DFT results

Formula	System	Method	Remark	Change in adsorption energy relative to the clean surface (positive = weaker binding) [eV]
HCO(ads) on F-precovered Ru(0001) with an F areal density of 11.8 × 10^14 cm⁻²	lateral cell area: 1.02 nm²	RPBE//rev-vdW-DF2	the same calculation in rev-vdW-DF2 missed its lab check on clean surfaces; an adsorbed state may be short-lived	1.18